{"formula": "La on Hf's site in a stack of amorphous HfO2 between W(110) electrodes with 6.2 more O per nm²", "case": "2.7 Å from the electrode's outer plane at interface 1, at a site bonded to 7 O, 8.8×10¹³ per cm²", "xc": "r2SCAN", "remark": "one site in one model; includes a wider rearrangement of the stack; another form of the defect shifts it differently; only its sign was checked against measurements", "change in n-type Schottky barrier height, ΔSBH_n (positive with rising EWF) [eV]": 0.48}